DFT results

At the PBEsol on r²SCAN geometries level, the model's only Mo atom bonded to ten Mo, one Al and one O in the electrode in a stack of amorphous Al2O3 between Mo(110) electrodes (remark: atoms' shifts narrowly missed their lab check; one small model of the interface; the stack has a lower, rebuilt form) shows an initial-state Mo 3d binding-energy shift (relative to the mean line inside the electrode) of 0.01 eV.